Mn2Ru (space group Cmcm) was studied in DFT-r2SCAN, where its manganese 3d occupation number per atom equals 5.6, its occupied Mn 3d band center relative to the Fermi level equals -2.97 eV, its ruthenium 4d occupation number per atom equals 7.6 and its occupied Ru 4d band center relative to the Fermi level equals -2.55 eV.

Within DFT-r2SCAN, ScHf2Zn (space group I4/mmm) is found to have a scandium 3d occupation number per atom of 1.9, an occupied Sc 3d band center relative to the Fermi level of -1.44 eV, a hafnium 5d occupation number per atom of 3.2, an occupied Hf 5d band center relative to the Fermi level of -1.40 eV, a zinc 3d occupation number per atom of 9.9 and an occupied Zn 3d band center relative to the Fermi level of -7.27 eV.